Calculated properties

formula & symmetry & system & method & remark & result \\
\hline
Sm$_4$Na$_5$Si$_4$O$_{16}$F & I-4, tetragonal & - & r²SCAN & signs depend on the cell's orientation & piezoelectric stress coefficient (e14) -0.05 C/m²; piezoelectric stress coefficient (e15) -0.02 C/m²; piezoelectric stress coefficient (e31) -0.15 C/m²; piezoelectric stress coefficient (e36) -0.25 C/m² \\
Zr3SnO8 & P-43m & holes & HSE06+SOC & - & Seebeck coefficient at 300 K (doping 1e+18 per cm³) 831 μV/K; Seebeck coefficient at 300 K (doping 1e+19 per cm³) 632 μV/K; Seebeck coefficient at 300 K (doping 1e+20 per cm³) 434 μV/K; Seebeck coefficient at 300 K (doping 1e+21 per cm³) 240 μV/K \\